Computed values

[DD-PBE0 on HSE06 geometries] 3C-SiC, interstitial hydrogen atom, 3C polytype, charge 0, spin 1/2, about Cs symmetry, nucleus: C with 4 Si at 1.89 Å, 5.11 Å from the atom with the most spin (remark: this charge is never the stable one; the cell is far too small for this state): isotropic ¹³C hyperfine coupling constant = 20.1 MHz, dipolar part of the ¹³C hyperfine interaction, (A∥ − A_iso)/2 = 0.05 MHz, ∫(ρ↑ − ρ↓) dV over the atom's Voronoi cell = 0.003 electrons
[HSE] diamond (C), oxygen–vacancy complex (O_C–V_C), charge -2, spin 1, about Cs symmetry, nucleus: C with 4 C at 1.54 to 1.56 Å, 4.42 Å from the atom with the most spin, mean of 2 alike: isotropic ¹³C hyperfine coupling constant = 14.7 MHz, dipolar part of the ¹³C hyperfine interaction, (A∥ − A_iso)/2 = 1.86 MHz, ∫(ρ↑ − ρ↓) dV over the atom's Voronoi cell = 0.029 electrons, Ns↑ − Ns↓ in the atom's PAW sphere = 0.004 electrons, spin-up minus spin-down p occupation in the atom's PAW sphere = 0.018 electrons
[PBEsol on HSE06 geometries] wurtzite AlN, carbon–hydrogen complex (C_N–H_i), charge -1, spin 1/2, about Cs symmetry, nucleus: C with 1 H at 1.76 Å and 4 Al at 1.91 to 1.96 Å, part of the defect, 1.76 Å from the atom with the most spin (remark: this charge is never the stable one): isotropic ¹³C hyperfine coupling constant = 94.2 MHz, dipolar part of the ¹³C hyperfine interaction, (A∥ − A_iso)/2 = 20.6 MHz, ∫(ρ↑ − ρ↓) dV over the atom's Voronoi cell = 0.222 electrons